Simulation summary

Al(N(CH3)2)F2 adsorbed on Al/Ir-terminated IrAl(110) / rev-vdW-DF2 / d(Al_ads–Ir_surf), shortest: 2.47 Å / nearest-neighbour distance from adsorbate Al to surface Al: 2.84 Å / d(N_ads–Al_surf), shortest: 2.02 Å / d(F_ads–Al_surf), shortest: 1.91 Å / d(Al–N) in the adsorbate: 1.95 Å / d(C–N) in the adsorbate: 1.48 Å